Q: What does DD-PBE0 on HSE06 geometries give for a B self-interstitial in cubic BN (charge 0, spin 1/2, about C2v symmetry)?
A: The net spin on all the B atoms is 0.41 electrons and the net spin on all the N atoms is 0.59 electrons.

Q: What does ωB97M-V without VV10//ωB97X-D3(BJ) give for gaseous HCOCl (name: formyl chloride)?
A: The dipole moment is 1.88 D.

Q: What does harmonic transition-state theory on r²SCAN+rVV10//rev-vdW-DF2 give for the reaction AlH2(iPr-amd)* → AlH2* + iPr-amd* on Cu(111) (iPr-amd: N,N'-diisopropylacetamidinate) (remark: the same calculation in rev-vdW-DF2 missed its lab check on barriers; only an estimate, as no saddle converged)?
A: The log10 of the forward rate constant in s⁻¹ (200 °C) is -8.0, the log10 of the forward rate constant in s⁻¹ (300 °C) is -4.8, the log10 of the forward rate constant in s⁻¹ (400 °C) is -2.4, the log10 of the backward rate constant in s⁻¹ (300 °C, per site at unit coverages) is 6.6 and the log10 of the reaction probability per collision from the gas (300 °C) is -3.2.

Q: What does PBE0-D4//rev-vdW-DF2 give for solid Nb(NtBu)(NMe2)3 (molecular crystal, space group R-3, 2 formula units per primitive cell, an ordered model of a disordered crystal) (remark: the same calculation in rev-vdW-DF2 missed its lab check on differences between like compounds)?
A: The static sublimation energy (no vibrations) is 85.4 kJ/mol, the sublimation enthalpy at 298 K is 81.1 kJ/mol and the D4 dispersion part of the static sublimation energy is 94.7 kJ/mol.